Computed values

Au8Ag3In2 (Cmmm), (110) surface, 7.0 Å film | HSE06 hybrid DFT (remark: doubtful: it includes the strain energy of another functional's geometry) | surface formation energy: 0.74 J/m²